Simulation summary

r2SCAN+rVV10 run on bare 2×1-reconstructed diamond(100), dimers symmetric, following hydrogen adsorption to 19.8 × 10¹⁴ cm⁻², simulation cell with a 1.01 nm² cross-section parallel to the surface (remark: a rebuilt layer, which a real surface needn't reach; from a provisional projection; r2SCAN+rVV10's magnetism here may be an artefact) finished: baseline mean ICOHP per surviving C–C back bond, prior to modification, surface C that goes on to bond 1 added H = -12.84 eV, ICOHP_avg,after of retained C–C back bonds for surface C coordinated by 1 added H = -10.15 eV
r2SCAN+rVV10 run on 4H-SiC(0001), with one H on each top Si atom, after replacing 9.2 H per nm² by F, simulation cell with a 0.98 nm² cross-section parallel to the surface (remark: a rebuilt layer, which a real surface needn't reach; from a provisional projection; on the hexagonally stacked one of this polytype's two terraces) finished: baseline mean ICOHP per surviving Si–C back bond, prior to modification, surface Si that goes on to bond 1 added F = -7.02 eV, back-bond strength as mean ICOHP after modification, intact Si–C bonds of surface Si bonded to 1 added F = -7.33 eV